First-principles data

Ag2InNiF8 (P2/m), neutral F vacancy (next to 1 In), 24-atom cell by r²SCAN => D(E) averaged from about 0.4 eV below to about 0.4 eV above E$_{F}$ 0.247 states/eV per atom, spin polarization near E$_{F}$ 21.62 %, total magnetization of the cell 3.006 μB, highest spin moment of any atom 1.670 μB
SrIr2As2 (I4/mmm) by PET-OMat-S (machine-learned potential) => C$_{44}$ 6.58 GPa, isotropic Poisson ratio (VRH) 0.374
Nb$_{4}$Cr$_{3}$ (#191) by SCAN => D(E) averaged from about 0.4 eV below to about 0.4 eV above E$_{F}$ 0.947 states/eV per atom
YRuSn$_{3}$ (#107), point defect Ta$_\text{Y}$, sublattice concentration 1/5 by TM => D(E) averaged from about 0.4 eV below to about 0.4 eV above E$_{F}$ 0.486 states/eV per atom